| Compound | Symmetry | Theory | Surface energy σ [J/m²] |
|---|---|---|---|
| V2AlO4(1 1 0) | Fd-3m, #227 | r2SCAN meta-GGA | 1.90 |
| Ag3P2O7(0 1 1) | Imma, #74 | r2SCAN meta-GGA | 0.48 |
| CdNaCsS2(1 1 6) | I-4m2, #119 | r2SCAN meta-GGA | 0.32 |
| SnTiPb18O22(0 0 1) | I4, #79 | r2SCAN+rVV10 | 0.37 |